When ZrHf3N (Pm, No. 6) is calculated with r²SCAN, the E_form is -0.83 eV atom⁻¹. We ran HSE on double perovskite ErBa2SbO6 and found that its E_form is -2.78 eV atom⁻¹. When the (011) Au2SrSiSe4 surface (C222_1, No. 20) is calculated with r²SCAN+rVV10, the E_vac − E_VBM is 5.52 eV. We ran Boltzmann equation in r²SCAN on Mg2ZnSeS2 (Cmc21) and found that its r2SCAN coherence fraction κC/(κP + κC) at room temperature is 1.31 %, its lattice thermal conductivity anisotropy ratio κ_max/κ_min at room temperature (BTE, r2SCAN) is 1.24, its smallest principal value of the lattice thermal conductivity tensor at room temperature from the Boltzmann transport equation with r²SCAN is 10.46 W m-1 K-1, its mean fractional phonon linewidth ⟨Γ/ω⟩ at room temperature from r²SCAN is 1.0 % and its κl,avg (300 K, phonon BTE, r2SCAN) is 11.45 W m-1 K-1. We ran r²SCAN on HfGeS (P4/nmm) and found that its width of the photon-energy interval showing hyperbolic behaviour is 0.55 eV, its metric chroma (C*) is 1, its lightness L* is 71.6, its redness (a*) is 0.00, its b* component in CIE L*a*b* color space is -1 and its lowest plasma energy Ep over electric-field directions is 1.09 eV. When InY3O6 (Ia-3, No. 206) is calculated with r²SCAN with the gap of HSE06, with independent particles, the maximum principal long-wavelength index of refraction is 1.91 and the Wemple–DiDomenico oscillator energy is 9.8 eV. We ran r²SCAN, from the optical spectrum on Au2Pd15La2 (R-3m, No. 166) and found that its Drude plasma energy ħω_p is 2.94 eV. We ran Meep, on r²SCAN+rVV10 on Sn2Ir2Sr3 (Pbcm, No. 57) and found that its WGP ER (λ = 248 nm) is 18.9 dB and its transmission of the wire grid at 248 nm is 42 %. We ran Boltzmann equation in r²SCAN on CdPo (F-43m) and found that its relative coherence contribution to the lattice thermal conductivity at room temperature (BTE, r2SCAN) is 1.75 % and its average phonon broadening relative to mode frequency at room temperature from the BTE with the r2SCAN functional is 2.66 %. We ran an independent-particle absorption spectrum (r²SCAN, shifted to HSE06's gap) on ZnCu2SiTe3S (Cm, No. 8) and found that its theoretical absorption onset relative to the band gap is 0.35 eV, its birefringence at 589 nm is 0.534 and its refractive index at a wavelength of 589 nm is 3.40. When V4O7 (P-1, No. 2) is calculated with PBEsol+U, the clamped-ion dielectric permittivity ε(∞) is 12.34, the frequency of the lowest Γ-point optical mode is 158 cm⁻¹, the maximum phonon frequency ω_max at Γ (with NAC) is 724 cm⁻¹, the greatest of the three principal refractive indices is 4.00 and the average frequency ω_avg of the polar lattice vibrations is 288 cm⁻¹. When CuPt-ordered GaInP2 (R3m, No. 160) (gap: HSE06, wavelength: 589, thickness: 500) is calculated with r²SCAN with independent particles and HSE06's gap, the polarization-dependent absorption edge shift is 0.17 eV, the absorption coefficient at 589 nm is 2.43 per μm, the photovoltaic efficiency limit for an absorber thickness of 500 nm is 26.3 % and the independent-particle electronic dielectric constant is 9.09. We ran HSE on Bi2CaTe4 (R-3m, No. 166) and found that its theoretical bandgap is 1.11 eV. We ran r²SCAN+rVV10 on InBa2 (Pnma, No. 62) (remark: the magnetic order is undecided) and found that its magnetic moment is 0.11 μB/atom. We ran r²SCAN+rVV10 on the (11-1) SbTeSe3 surface (P2_1/m, No. 11) (remark: perhaps lowered by a distortion) and found that its E_surf is 0.18 J m⁻². We ran HSE on alpha-Na2Si2O5 and found that its theoretical bandgap is 6.27 eV. We ran r²SCAN on RuNi2Ca4C5 (C2/m, No. 12) (remark: the magnetic order is undecided) and found that its magnetic moment is 0.02 μB/atom. In experiments on Bi2O3 (β (tetragonal)), the Young's modulus is 90 GPa (490 nm film on fused quartz, (021) oriented, nanoindentation). We ran r²SCAN+rVV10 on tetragonal beta-Bi2O3 and found that its rigidity modulus is 34 GPa and its E-modulus is 80 GPa. We ran r²SCAN on Sn3Ti2O10 (Cmm2, No. 35) and found that its electronic part of the relative permittivity at the r²SCAN level is 5.03. We ran r²SCAN with the gap of HSE06, with independent particles on HgAgSF (Pmma, No. 51) and found that its largest principal refractive index at 1550 nm is 2.39. When Ti4Cd3 (I4/mmm) is calculated with r²SCAN, the E_form is -0.07 eV atom⁻¹. We ran a learned potential, harmonic, on a structure that the potential relaxed and DFT didn't on Bi2CoHf6 (P-62m, No. 189) and found that its wavenumber of the lowest-lying q = 0 optical phonon computed with an ML potential (negative for an unstable mode) is 68 cm⁻¹, its highest zone-centre mode wavenumber from an ML force field neglecting LO/TO splitting is 206 cm⁻¹, its lowest cell-doubling zone-boundary phonon frequency (MLIP, imaginary modes shown as negative) is 47 cm⁻¹, its MLIP minimum phonon frequency ω_min (negative if imaginary, otherwise 0) is 0 cm⁻¹, its maximum phonon frequency (machine-learning potential) is 225 cm⁻¹ and its MLIP-predicted mean phonon wavenumber is 116 cm⁻¹. When MoNiB2 (Pnma) (spin-orbit: if heavy) is calculated with r²SCAN with the coupling to phonons, the r2SCAN electronic specific heat coefficient γ, including any spin-orbit correction is 3.23 mJ/(mol K²). When Ag2In2SeS3 (C2) is calculated with DD-r²SCANH with spin-orbit coupling, the theoretical bandgap is 1.57 eV.